At the r²SCAN level, HfCoNiSi$_{2}$ (C2/m, #12) shows a lattice constant a of 10.32 Å, a lattice constant b of 3.702 Å, a lattice constant c of 7.387 Å, a density of 8.884 g/cm³, a mean distance to the nearest neighbour of 2.353 Å and a β of the conventional cell of 111.0 °.
At the GGA-PBE level, a substitutional Sb impurity at the Sn site ($\mathrm{Sb_{Sn}}$) (site 2 of 2) in Sn$_{4}$Bi$_{2}$Se$_{7}$ (C2/m, #12) (12.5% Sb) shows a lattice constant a of 13.62 Å, a lattice constant b of 6.048 Å, a lattice constant c of 9.546 Å, a mean distance from the doped site to its 6 nearest neighbours of 2.992 Å and a change in volume per atom of 0.825 %.
According to GGA-PBE, a substitutional Fe impurity at the Al site ($\mathrm{Fe_{Al}}$) in In$_{2}$AlPAs$_{2}$ (Cm, #8) (16.7% Fe) has a lattice constant a of 13.91 Å, a lattice constant b of 4.208 Å, a lattice constant c of 5.949 Å, a mean distance from the doped site to its 4 nearest neighbours of 2.411 Å and a change in volume per atom of -0.297 %.
Measurements on SnGeSb2Te5 (trigonal, P-3m1) find a density of 6.46 g/cm³ (X-ray density). At the GGA-PBE level, SnGeSb$_{2}$Te$_{5}$ (Cm, #8) shows a lattice constant a of 13.90 Å, a lattice constant b of 6.212 Å, a lattice constant c of 9.809 Å, a density of 5.913 g/cm³, a mean distance to the nearest neighbour of 2.904 Å and a β of the conventional cell of 134.6 °.
At the r²SCAN level, a substitutional Te impurity at the Sb site ($\mathrm{Te_{Sb}}$) (site 1 of 7) in Ga$_{4}$Al$_{3}$Sb$_{7}$ (Cm, #8) (1 in 21) shows a lattice constant a of 19.01 Å, a lattice constant b of 4.381 Å, a lattice constant c of 10.67 Å, a mean distance from the doped site to its 4 nearest neighbours of 2.770 Å and a change in volume per atom of 1.138 %.
According to r²SCAN, a substitutional Sb impurity at the Si site ($\mathrm{Sb_{Si}}$) (next to 1 Si and 3 Sn) in Sn$_{3}$Si$_{8}$Ge (P31m, #157) (4.17% Sb) has a lattice constant a of 7.046 Å, a lattice constant c of 6.721 Å, a mean distance from the doped site to its 4 nearest neighbours of 2.712 Å and a change in volume per atom of 1.648 %.
According to GGA-PBE, Ti$_{3}$Te$_{4}$ (C2/m, #12) has a lattice constant a of 14.40 Å, a lattice constant b of 3.811 Å, a lattice constant c of 7.079 Å, a density of 6.404 g/cm³, a mean distance to the nearest neighbour of 2.759 Å and a β of the conventional cell of 119.2 °.
According to GGA-PBE, a substitutional Al impurity at the Cd site ($\mathrm{Al_{Cd}}$) (site 4 of 5) in MgCd$_{5}$S$_{3}$Te$_{3}$ (Pm, #6) (10% Al) has a lattice constant a of 7.645 Å, a lattice constant b of 4.428 Å, a lattice constant c of 10.76 Å, a mean distance from the doped site to its 4 nearest neighbours of 2.596 Å and a change in volume per atom of 0.204 %.
In experiments on HfO2 (phase not stated), the density is 10.108 g/cm³ (X-ray diffraction). According to GGA-PBEsol, tetragonal hafnia has a lattice constant a of 3.567 Å, a lattice constant c of 5.166 Å, a density of 10.63 g/cm³, a mean distance to the nearest neighbour of 2.061 Å and a mean distance from Hf to its 4 nearest neighbours of 2.061 Å.
According to GGA-PBE, Sn$_{2}$SSe (R$\bar{3}$m, #166) has a lattice constant a of 4.205 Å, a lattice constant c of 20.56 Å, a density of 5.513 g/cm³, a mean distance to the nearest neighbour of 2.952 Å and a shortest distance between two atoms of 2.932 Å.
According to GGA-PBEsol, InAlN2 (P3m1) has a lattice constant a of 3.307 Å, a lattice constant c of 5.449 Å, a density of 5.463 g/cm³, a mean distance to the nearest neighbour of 1.953 Å and a shortest distance between two atoms of 1.866 Å.
According to PBE+D3(BJ), a substitutional I impurity at the Se site ($\mathrm{I_{Se}}$) in HfTiSe$_{2}$Te$_{2}$ (P2/m, #10) (1 in 8) has a lattice constant a of 6.409 Å, a lattice constant b of 3.695 Å, a lattice constant c of 6.457 Å, a mean distance from the doped site to its 3 nearest neighbours of 2.914 Å and a change in volume per atom of 2.758 %.
In experiments on CdAl2Se4 (Fd-3m), a = 10.77 Å (spinel, high-pressure phase, made at 4.5 GPa and 400 C). At the GGA-PBE level, spinel cadmium aluminum selenide shows a lattice constant a of 10.96 Å.
According to GGA-PBE, a substitutional C impurity at the N site ($\mathrm{C_{N}}$) (site 1 of 6) in GaAl$_{5}$N$_{6}$ (Cm, #8) (5.56% C) has a lattice constant a of 11.54 Å, a lattice constant b of 3.163 Å, a lattice constant c of 7.413 Å, a mean distance from the doped site to its 4 nearest neighbours of 1.965 Å and a change in volume per atom of 1.013 %.
At the GGA-PBE level, a Cu atom occupying a Cd lattice site (CuCd) in cadmium zirconium antimonide (CdZrSb2) (P3m1, No. 156) (Cu doping level: 11.1%) shows a lattice constant a of 4.750 Å, a lattice constant c of 6.124 Å, a mean distance from the doped site to its 4 nearest neighbours of 2.683 Å and a change in volume per atom of -1.763 %.
According to GGA-PBEsol, a substitutional Sb impurity at the Ga site ($\mathrm{Sb_{Ga}}$) in In$_{3}$GaAlP$_{5}$ (R3m, #160) (1 in 4) has a lattice constant a of 4.081 Å, a lattice constant c of 49.22 Å, a mean distance from the doped site to its 4 nearest neighbours of 2.636 Å and a change in volume per atom of 1.554 %.